First-principles data

Ca (single atom) / free-standing pristine 1L 1H-MoS₂, adatom at its binding site by r2SCAN+rVV10 (remark: the spin state depends on the k-mesh) → Hirshfeld-partitioned spin magnetization on Ca 0.40 μ_B, M_tot 2 μ_B